{"formula": "Y₂ScBiS₆", "sg": "C2/m", "case": "on the lattice of Y2LuScS6", "xc": "AK13", "hole mass (harmonic mean over directions) [m_e]": 0.863}
{"formula": "Rb₂Ag₂HfO₄", "sg": "C222", "xc": "GGA-PBEsol", "hole mass (harmonic mean over directions) [m_e]": 1.442}
{"formula": "Rb₄O₈ICl₃", "sg": "Imm2", "case": "-1% uniaxial strain along [010]", "xc": "GGA-PBEsol", "hole mass (harmonic mean over directions) [m_e]": 1.675, "energy relative to the unstrained cell [meV/atom]": 0.239, "uniaxial stress, positive in tension [GPa]": -0.264}
{"formula": "Cu₂TiSe₂Te", "sg": "Imm2", "case": "-1.5% biaxial strain in the (001) plane", "xc": "SCAN+rVV10", "remark": "doubtful", "hole mass (harmonic mean over directions) [m_e]": 0.578}
{"formula": "Ac₂SeTeF₂", "sg": "P3̄m1", "xc": "GGA-PBEsol", "hole mass (harmonic mean over directions) [m_e]": 0.460, "shear modulus (Hill average) [GPa]": 41.44, "Young's modulus (Hill average) [GPa]": 105.1, "elastic constant C11 [GPa]": 145.4, "elastic constant C12 [GPa]": 65.50}
{"formula": "C₂₂H₁₈N₄O₆S₂", "sg": "P2₁/c", "case": "+1% uniaxial strain along [100]", "xc": "DFT-LDA", "hole mass (harmonic mean over directions) [m_e]": 5.385}
{"formula": "BaLaO₆I", "sg": "P312", "case": "on the lattice of BaLuO6I", "xc": "r2SCAN meta-GGA", "hole mass (harmonic mean over directions) [m_e]": 1.526}
{"formula": "C₅H₄F₂OS₂", "sg": "C2/c", "xc": "rVV10", "remark": "doubtful", "hole mass (harmonic mean over directions) [m_e]": 3.269}
{"formula": "Na₈Mo₂N₄SO₃", "sg": "P1", "case": "at 5 GPa", "xc": "GGA-PBEsol", "remark": "doubtful", "hole mass (harmonic mean over directions) [m_e]": 5.197}
{"formula": "MgHg₅S₆", "sg": "C222", "xc": "PBEsol+D3", "remark": "doubtful: the gap is so narrow that the bands may be inverted", "hole mass (harmonic mean over directions) [m_e]": 0.128}
{"formula": "C₁₂H₁₈Cd₂Cl₄N₆Te₂", "sg": "P1̄", "xc": "r2SCAN+D4", "remark": "doubtful", "hole mass (harmonic mean over directions) [m_e]": 1.593}
{"formula": "Mg₂HgZn₂S₅", "sg": "I4̄m2", "case": "on the lattice of Mg2HgZn2Se5", "xc": "r2SCAN+D4", "hole mass (harmonic mean over directions) [m_e]": 0.609}